Simulation summary

Crystal, System, Functional, Remark, Isotropic ⁹⁵Mo hyperfine coupling a [MHz], Axial ⁹⁵Mo hyperfine coupling b (A∥ = a + 2b) [MHz]
baddeleyite-type hafnium(IV) oxide, "Mo interstitial, charge +1, spin 1/2, about C1 symmetry, nucleus: Mo with 6 O at 2.10 to 2.23 Å and 3 Hf at 2.58 to 2.70 Å, part of the defect and with the most spin", r2SCAN on HSE06 geometries, "transition-metal guests' couplings missed their lab check; the orbital term is left out, and may be large", -31.9, -16.1